Simulation summary

Crystal & Space group & Case & Theory & Result & experiment \\
\hline
rhombohedral MgHgSe$_2$ & No. 166 & - & r²SCAN+D3(BJ) & lowest zone-center optical phonon frequency (negative if imaginary) 58.79 cm⁻¹; average electronic part of the relative permittivity 6.288; direction-averaged n(0) 2.507 & - \\
hexagonal NiSi & No. 194 & - & r2SCAN & lowest zone-center optical phonon frequency (negative if imaginary) 182.0 cm⁻¹ & - \\
trigonal NiCu$_3$In$_2$ & No. 164 & - & r2SCAN & lowest zone-center optical phonon frequency (negative if imaginary) 77.20 cm⁻¹ & - \\
rhombohedral Al$_5$As$_2$P$_3$ & No. 160 & - & r2SCAN & lowest zone-center optical phonon frequency (negative if imaginary) 64.30 cm⁻¹; average electronic part of the relative permittivity 7.660; direction-averaged n(0) 2.768; optical anisotropy Δn (n$_e$ − n$_o$) 0.000 & - \\
Ba2CdH6 & Fm-3m & - & vdW-DF3-opt2 & lowest zone-center optical phonon frequency (negative if imaginary) 96.86 cm⁻¹ & - \\
SiGe & P3m1 & at 1.5 GPa & PET-OMAD-S (machine-learned potential) & lowest zone-center optical phonon frequency (negative if imaginary) 53.35 cm⁻¹ & - \\
PbSe2 & Pa-3 & - & SevenNet-0 (machine-learned potential) & lowest zone-center optical phonon frequency (negative if imaginary) 17.64 cm⁻¹ & - \\
tetragonal CuScCl$_4$ & No. 82 & - & r2SCAN & lowest zone-center optical phonon frequency (negative if imaginary) 59.85 cm⁻¹; average electronic part of the relative permittivity 3.411; direction-averaged n(0) 1.847; optical anisotropy Δn (n$_e$ − n$_o$) 0.117 & - \\
monoclinic Y$_4$N$_2$S$_2$Se & No. 12 & - & PET-OMat-S (machine-learned potential) & lowest zone-center optical phonon frequency (negative if imaginary) 95.21 cm⁻¹ & - \\
trigonal GeSn$_2$ & No. 156 & uniaxially strained by +4.5% along [0001] & GFN1-xTB (tight binding) & lowest zone-center optical phonon frequency (negative if imaginary) 20.60 cm⁻¹ & - \\
L12 Ni$_3$Sn & No. 221 & - & PET-OMAD-S (machine-learned potential) & lowest zone-center optical phonon frequency (negative if imaginary) 146.8 cm⁻¹ & - \\
cubic AuIn$_2$ & No. 225 & uniaxially strained by +1.6% along [111] & HSE06 & lowest zone-center optical phonon frequency (negative if imaginary) 111.6 cm⁻¹ & - \\
cubic Ti$_3$InB & No. 221 & - & PET-OMat-S (machine-learned potential) & lowest zone-center optical phonon frequency (negative if imaginary) 149.5 cm⁻¹ & - \\
YGaCO & R-3m & - & r2SCAN & lowest zone-center optical phonon frequency (negative if imaginary) 92.02 cm⁻¹; average electronic part of the relative permittivity 7.541; direction-averaged n(0) 2.746 & - \\
monoclinic ScYO$_4$ & No. 8 & - & r2SCAN & lowest zone-center optical phonon frequency (negative if imaginary) 166.1 cm⁻¹; average κ$_L$ at 300 K 12.06 W/mK; lattice thermal conductivity (κ$_{xx}$ + κ$_{yy}$ + κ$_{zz}$)/3 at 300 K with one isotope per element 12.06 W/mK & - \\
Zn7S3Te4 & Imm2 & +4.5% shear strain between [001] and [100] & PBEsol & lowest zone-center optical phonon frequency (negative if imaginary) 36.43 cm⁻¹ & - \\
RuLiZn2 & Fm-3m & - & HSE06 & lowest zone-center optical phonon frequency (negative if imaginary) 177.4 cm⁻¹ & - \\
Cd2AsI & I-42d & at 3 GPa & SevenNet-0 (machine-learned potential) & lowest zone-center optical phonon frequency (negative if imaginary) 20.40 cm⁻¹ & - \\
trigonal AgAlSe$_2$ & No. 156 & uniaxially strained by -0.75% along [1$\bar{1}$00] & r2SCAN & lowest zone-center optical phonon frequency (negative if imaginary) 40.92 cm⁻¹ & - \\
rhombohedral BaAsH & No. 160 & - & PET-MAD-S 1.6 (machine-learned potential) & lowest zone-center optical phonon frequency (negative if imaginary) 100.5 cm⁻¹ & - \\
rhombohedral In$_3$AlP$_2$As$_2$ & No. 160 & - & PBEsol & lowest zone-center optical phonon frequency (negative if imaginary) 37.90 cm⁻¹; average κ$_L$ at 300 K 18.14 W/mK; lattice thermal conductivity perpendicular to the c axis at 300 K 20.92 W/mK; lattice thermal conductivity (κ$_{xx}$ + κ$_{yy}$ + κ$_{zz}$)/3 at 300 K with one isotope per element 18.17 W/mK & - \\
K3TaSeTe3 & R3m & +2.4% uniaxial strain along [1-100] & HSE06 & lowest zone-center optical phonon frequency (negative if imaginary) 42.62 cm⁻¹ & - \\
MgLa2TiO6 & C2/m & +2.4% uniaxial strain along [001], other dimensions held & PBEsol & lowest zone-center optical phonon frequency (negative if imaginary) 86.68 cm⁻¹; average electronic part of the relative permittivity 5.315; direction-averaged n(0) 2.305 & - \\
tetragonal BeCd$_4$Se$_5$ & No. 82 & - & PBEsol & lowest zone-center optical phonon frequency (negative if imaginary) 51.17 cm⁻¹ & - \\
VMo3S2Se6 & P3m1 & - & rVV10 & lowest zone-center optical phonon frequency (negative if imaginary) 16.46 cm⁻¹ & - \\
NbMo6 & R-3m & - & r2SCAN & lowest zone-center optical phonon frequency (negative if imaginary) 179.8 cm⁻¹ & - \\
orthorhombic Ti$_2$In & No. 63 & -1.5% (001) biaxial strain & r2SCAN & lowest zone-center optical phonon frequency (negative if imaginary) 23.00 cm⁻¹ & - \\
orthorhombic CsIO$_3$ & No. 31 & - & PBEsol & lowest zone-center optical phonon frequency (negative if imaginary) 45.53 cm⁻¹ & - \\
monoclinic ZnWO$_4$ & No. 13 & uniaxially strained by +1% along [010] & HSE06 & lowest zone-center optical phonon frequency (negative if imaginary) 82.14 cm⁻¹ & - \\
chalcopyrite AgInSe$_2$ & - & - & PBEsol & lowest zone-center optical phonon frequency (negative if imaginary) 25.91 cm⁻¹; lattice thermal conductivity perpendicular to the c axis at 300 K 1.431 W/mK; lattice thermal conductivity (κ$_{xx}$ + κ$_{yy}$ + κ$_{zz}$)/3 at 300 K with one isotope per element 1.397 W/mK & thermal conductivity = 3 W/(m K) (chalcopyrite, 300 K) \\
tetragonal CuZr$_2$As$_3$ & No. 115 & - & r2SCAN & lowest zone-center optical phonon frequency (negative if imaginary) 68.67 cm⁻¹ & - \\
chalcopyrite CuAlTe$_2$ & - & (100) biaxial strain, ε$_∥$ = +3%, ε$_⊥$ = 0 & PBEsol & lowest zone-center optical phonon frequency (negative if imaginary) 61.87 cm⁻¹ & - \\